strontium indium niobium oxide SrInNb2O6 (space group Fm-3m) by r²SCAN => volumetric mass density 6.10 g/cc, ΔE vs. competing phases 155 meV atom⁻¹, cohesive energy of the solid 6.07 eV atom⁻¹, density of states at the Fermi level 0.19 per eV per atom